DFT results

Q: What does r2SCAN+D4 give for BeCu2Br2Cl2 (Fmm2) (remark: doubtful: it includes the strain energy of another functional's geometry)?
A: The formation energy referenced to the I4̄2m phases of BeCu₂Cl₄ and BeCu₂Br₄ is 2.252 meV per atom.